DFT results

RPBE//r²SCAN+rVV10 gives the reaction Zr-O-H* + Zr(NMe2)4 → Zr-O-Zr(NMe2)3* + HNMe2 (next cycle's ligand exchange; following O-H* + ZrCl4 → O-ZrCl3* + HCl and then O-ZrCl3* + H2O → O-ZrCl2(OH)* + HCl and then O-ZrCl2(OH)* + H2O → O-ZrCl(OH)2* + HCl and then O-ZrCl(OH)2* + H2O → O-Zr(OH)3* + HCl; the grafted Zr is bonded to one O and one OH of the surface) on (101) face of α-cristobalite (SiO2) bearing 4.9 single silanols (≡Si–OH) per square nanometre (1.63 nm² surface cell) (remark: not checked against measurements) an E_ads before reaction (negative = bound) of 0.19 eV, a ΔE_rxn (separated reactants → separated products) of -0.45 eV, an energy of the separated products relative to the separated reactants for the best site identified of -0.61 eV, a reaction energy ΔEr before product desorption, referenced to the separated reactants of -0.68 eV and an energy of desorption of the volatile reaction product of 0.24 eV.